When the $\mathrm{Ti_{i}}$ defect in 4H-SiC (4H polytype, charge +2, spin 1, about C3v symmetry, nucleus: C with 4 Si at 1.88 to 1.89 Å, 4.81 Å from the atom with the most spin, mean of 6 alike) is calculated with DD-PBE0 on HSE06 geometries, the isotropic ¹³C hyperfine coupling a is 2.72 MHz, the axial ¹³C hyperfine coupling b (A∥ = a + 2b) is 0.27 MHz and the net spin on the atom (in its Voronoi cell) is 0.005 electrons.